Task: estimate the evGW@r2SCAN result for monoclinic SnPbSTe in P2₁/m.
Answer: calculated electronic band gap 0.81 eV